revTPSS run on NbZn2Ga in P4/mmm finished: magnetic moment = 0.00 μB/atom